Calculated properties

Σ7(21-30) ruthenium bicrystal with two B impurity atoms at the interface | VASP (PBEsol) | grain boundary energy per unit area -0.608 J m⁻² | interfacial work of separation 5.95 J m⁻² | grain boundary embrittling potency -0.194 eV per solute
Σ5(310) Ag GB with two segregated C atoms | Our DFT code (PBE) | grain boundary energy per unit area -1.91 J m⁻² | interfacial work of separation 1.01 J m⁻² | dilation perpendicular to the boundary plane 1.01 Å
Ag Σ5(210) grain boundary co-doped with B and Be | Our DFT code (PBE) | grain boundary energy per unit area -0.062 J m⁻² | interfacial work of separation 1.58 J m⁻² | dilation perpendicular to the boundary plane 0.661 Å
Cl-doped V Σ3(112) grain boundary | VASP (PBEsol) | grain boundary energy per unit area -0.135 J m⁻² | segregation energy E$_{seg}$ -0.391 eV per solute | segregation energy E$_{seg}$ of the most weakly bound solute atom -0.391 eV | dilation perpendicular to the boundary plane 0.582 Å
Σ3(112) boundary of Fe containing two Zr solutes | spin-polarised PBE | grain boundary energy per unit area -0.502 J m⁻² | segregation energy E$_{seg}$ -0.601 eV per solute | segregation energy E$_{seg}$ of the most weakly bound solute atom -0.840 eV | dilation perpendicular to the boundary plane 2.30 Å
Σ5(310) grain boundary in silver with segregated beryllium | VASP (PBEsol) | grain boundary energy per unit area 0.099 J m⁻² | interfacial work of separation 2.25 J m⁻² | segregation energy E$_{seg}$ of the most weakly bound solute atom -0.874 eV | dilation perpendicular to the boundary plane 0.560 Å
Mo Σ5(310) with two B | VASP (PBEsol) | grain boundary energy per unit area -2.37 J m⁻² | interfacial work of separation 6.25 J m⁻² | dilation perpendicular to the boundary plane 0.487 Å
Fe Σ5(210) with S and Y | Our DFT code (PBE) | grain boundary energy per unit area -1.86 J m⁻² | segregation energy E$_{seg}$ -1.96 eV per solute | dilation perpendicular to the boundary plane 2.01 Å
Σ5(310) Ta GB with two segregated B atoms | DFT-PBE | grain boundary energy per unit area -1.09 J m⁻² | segregation energy E$_{seg}$ of the most weakly bound solute atom -2.74 eV | dilation perpendicular to the boundary plane 0.410 Å